Computed values

We ran r2SCAN+rVV10 on an isolated Sn adatom on Ta(100) and found that its place-exchange energy with a surface atom is 2.046 eV.

We ran r2SCAN+rVV10 on a single Co adatom on two layers of pseudomorphic Al on Ru(0001) (remark: the adatom is metastable, as it's lower once it enters or rearranges the surface; probably depends on the cell's size; the added element's arrangement is assumed) and found that its place-exchange energy with a surface atom is -3.973 eV.

We ran DFT-PBEsol on an isolated Ge adatom on Pd(100) and found that its place-exchange energy with a surface atom is 0.504 eV.